Calculated properties

* CuC$_2$NH$_2$Br [P$\bar{1}$], under biaxial strain of -2.4% in the (010) plane: HSE06+D3(BJ) calculated bandgap 2.15 eV
* YLuO$_3$ [Pnma]: DD-PBE0 calculated direct band gap 6.732 eV